| crystal | case | functional | remark | result |
|---|---|---|---|---|
| the reaction N2O* → N2* + O* on Rh(111) precovered with 9.9 CO per nm² | 1.01 nm² cell | RPBE//rev-vdW-DF2 | not checked against measurements | reaction energy (each species adsorbed separately) -1.39 eV |
| HCOOH* → COOH* + H* on Mo(321) precovered with 5.4 I/nm² | supercell area of 1.11 nm² | rev-vdW-DF2 | not checked against measurements; the layer rearranges into a higher form than its reference, and a lower one may exist | reaction energy (each species adsorbed separately) -0.60 eV |
| the reaction Ni(EtCp)2* + H* → Ni(EtCp)* + EtCpH* on Al-terminated Ni2Al3(10-11) | EtCpH: 1-ethylcyclopentadiene | r²SCAN+rVV10//rev-vdW-DF2 | this method puts whole depositions too far uphill | reaction energy (each species adsorbed separately) -3.18 eV |
| IrF$_{6}$* + H* → IrF$_{5}$* + HF* step on the (100) surface of Ir | - | r²SCAN+rVV10//rev-vdW-DF2 | this method puts whole depositions too far uphill | reaction energy (each species adsorbed separately) -0.94 eV |
| SiCH3* + H* → CH4* + Si* on Pt(111) | - | optB88-vdW//rev-vdW-DF2 | not checked against measurements | reaction energy (each species adsorbed separately) 0.68 eV |
| AlBrCl* → AlCl* + Br* on the Al-terminated D0₂₃ ZrAl$_{3}$(110) surface | - | rev-vdW-DF2 | this method puts whole depositions too far uphill | reaction energy (each species adsorbed separately) 0.07 eV |
| clean AlAs(001)-c(4×4)β | reaction SiH4(g) → SiH3* + H* (dissociative adsorption) at the two atoms of one dimer (bare As and bare As), the dimer is the middle one of its block, 1.28 nm² cell | RPBE//r²SCAN+rVV10 | not checked against measurements; other bonds change too | reaction energy (from the separated reactants to the product) 1.21 eV |
| reaction Hf(N(CH3)2)(NH3)(Cp)* → Hf(N(CH3)2)(NH2)(Cp)* + H* on Hf/N-terminated HfN(100) | - | optB88-vdW//rev-vdW-DF2 | this method puts whole depositions too far uphill | reaction energy (each species adsorbed separately) -2.00 eV |
| reaction C2H4* → 2 CH2* on Al/Cu-terminated θ-CuAl2(101) | - | rev-vdW-DF2 | not checked against measurements | reaction energy (each species adsorbed separately) 0.33 eV |
| bond scission in SiBr$_{2}$I$_{2}$* yielding SiBrI$_{2}$* + Br* on Si-terminated HfSi(210) (axes chosen so that b < c < a) | - | r²SCAN+rVV10//rev-vdW-DF2 | not checked against measurements; an adsorbate has partly split | reaction energy (each species adsorbed separately) -0.61 eV |
| the reaction MoOCl4* + SiI3* → MoOCl3* + SiClI3* on Mo/Si-terminated tetragonal MoSi2(110) | - | rev-vdW-DF2 | this method puts whole depositions too far uphill | reaction energy (each species adsorbed separately) -0.24 eV |
| β-Si3N4(0001) with 6.0 NH2 and 6.0 NH per nm² | etch step (*N)2SiF2 + HCl(g) + NH3(g) → (*N)SiClF2 + *NH + NH3(g) (HCl breaking the Si-N back bond, with NH3 as the proton's relay; once the site has reacted with 1 HF; the site also has a dative bond to *NH2), 1.50 nm² cell | rev-vdW-DF2//r²SCAN+rVV10 | not checked against measurements; other bonds change too | reaction energy (from the separated reactants to the separated products) -0.50 eV; reaction energy (from the separated reactants to the separated products, at the best site found) -0.94 eV; reaction energy (from the separated reactants to the adsorbed products, before desorption) -0.45 eV |
| otherwise clean Ge(001)-2×1 with an in-plane strain of +1.5% | reaction SiH2Cl* → SiH2* + Cl* (decomposition of an adsorbed fragment; the group's Cl moves to a surface Ge atom that is three or more bonds from its site, and its Si atom bonds to a surface Ge atom that is two bonds from its site) at the two atoms of one dimer (Ge-SiH2Cl and Ge-Cl), 2.64 nm² supercell | HSE06-D3(BJ)//r²SCAN+rVV10 | not checked against measurements; a state with two lone dangling bonds may have a lower, spin-polarized form | reaction energy 0.46 eV |
| reaction Al(Me-amd)(C2H5)2* → Al(Me-amd)(C2H5)* + C2H5* on Al/Cu-terminated η2-CuAl(001) (axes b < c < a) | Me-amd: N,N'-dimethylacetamidinate | optB88-vdW//rev-vdW-DF2 | this method puts whole depositions too far uphill | reaction energy (each species adsorbed separately) -0.97 eV |
| decomposition of adsorbed CoH(PF$_{3}$)$_{4}$ to adsorbed CoH(PF$_{3}$)$_{3}$ and adsorbed PF$_{3}$ on Co/Si-terminated CoSi$_{2}$(110) | - | optB88-vdW//rev-vdW-DF2 | this method puts whole depositions too far uphill | reaction energy (each species adsorbed separately) -2.20 eV |
| reaction tmm* → CH2CCH2* + CH2* on Al-terminated NiAl(100) | tmm: trimethylenemethane | r²SCAN+rVV10//rev-vdW-DF2 | not checked against measurements | reaction energy (each species adsorbed separately) 0.26 eV |